First-principles data

Ru3OsGeSi3 (space group P21), (100) surface | r2SCAN | E_vac − E_F 4.71 eV
CdAs2 (space group I4122), interstitial H | the study of a defect (r²SCAN+rVV10, against HSE06's band edges) | ΔH_f of the defect at E_F = E_VBM + E_g/2 in its most favorable growth limit 1.22 eV
orthorhombic Sc2Mo3O12 (space group Pbcn) | HSE06 | calculated smallest direct gap 5.25 eV
triclinic PbCe2ThGe4O16 (space group P1) | HSE06 | calculated bandgap energy 2.73 eV
rhombohedral YZnAsO (space group R-3m) | r2SCAN | calculated density 5.85 g cm⁻³ | energy relative to competing phases 10 meV/atom | cohesive energy (E_coh) 4.85 eV per atom
orthorhombic TiVB3 (space group Cmcm), (1 1 1) face | r2SCAN | surface energy γ 3.36 J/m2
Ba4Sc3TcO12 (space group P4/mmm) | r2SCAN | volume per atom 14.0 Å3/atom
Cd2Sb2O7 (space group Fd-3m), ion: Cu, by: interstitial, directions: 1 | a search for hops corrected in HSE06 (with a learned potential, which alone relaxed some or all structures) | copper interstitial migration energy along the most favorable pathway (HSE06) 2.44 eV
cubic Mo2Zn3Ge (space group P4_132) | r2SCAN | calculated density 9.13 g cm⁻³ | energy relative to competing phases 198 meV/atom | cohesive energy (E_coh) 3.16 eV per atom | density of states at the Fermi level 0.55 per eV per atom
orthorhombic HfMoB4 (space group Immm) | r2SCAN | calculated density 9.49 g cm⁻³ | energy relative to competing phases 72 meV/atom | cohesive energy (E_coh) 6.81 eV per atom | density of states at the Fermi level 0.24 per eV per atom
triclinic Y7AlW8O32 (space group P1) | r²SCAN+U | formation energy -2.85 eV per atom
orthorhombic SrLa2O4 (space group Cmcm) | r2SCAN | formation energy -3.42 eV per atom
rhombohedral K4YBi3S8 (space group R-3m) | r²SCAN+rVV10 | calculated density 4.47 g cm⁻³ | energy relative to competing phases 20 meV/atom | cohesive energy (E_coh) 3.76 eV per atom
HfS2 (space group Fd-3m) | r²SCAN+D4 | net magnetization 0.00 μB per atom
orthorhombic LiAlC (space group Pnma) | r2SCAN | shear elastic modulus 129 GPa | elastic modulus (E) 288 GPa
tetragonal UMgPt6 (space group P4/mmm) | r2SCAN | volume per atom 16.4 Å3/atom
Be8Ge7AsP16 (space group P-4) | r²SCANh | volume per atom 17.4 Å3/atom
Sr3Cu3Mn2O4S3 (space group P2), element: Cu, temperature: 600, vacancies: 0 | PET-OMat corrected by r²SCAN, by classical dynamics | log₁₀ of the 600 K Cu self-diffusivity D* (defect-free lattice, may be an upper limit) -5.15 log₁₀ of cm²/s
orthorhombic Ti2BN (space group Cmcm), (1 0 1) face | r2SCAN | E_vac − E_F 3.59 eV
orthorhombic Pt35SnS36 (space group Pmm2) | HSEsol | volume per atom 18.3 Å3/atom
tetragonal CdSb2 (space group I4_122) | HSE06 | calculated smallest direct gap 0.75 eV | calculated band gap including spin-orbit coupling 0.33 eV
orthorhombic B4ON3F (space group Pnma) | DD-r²SCANH | calculated bandgap energy 7.82 eV
triclinic SnSiS3 (space group P1) | r²SCAN+rVV10 | formation energy -0.62 eV per atom
Sc2PS (space group R-3m), (10-14) surface | r2SCAN | E_vac − E_F 3.20 eV